Task: estimate the PBEsol result for monoclinic WHfO<sub>4</sub> [Pc] (at 4 GPa).
Answer: lattice parameter a 4.974 angstrom, b lattice parameter 4.990 angstrom, length of lattice vector c 5.258 angstrom, ρ<sub>calc</sub> 11.11 g/cm³, average nearest-neighbor distance ⟨d<sub>NN</sub>⟩ 2.030 angstrom and mean distance between the tungsten site and the 7 closest atoms 2.063 angstrom

Task: estimate the PBE result for FeAsS [P21/c] (-2.25% biaxial strain in the (001) plane) (remark: doubtful).
Answer: direction-averaged hole mass m<sub>h</sub> (harmonic mean) 1.486 m_0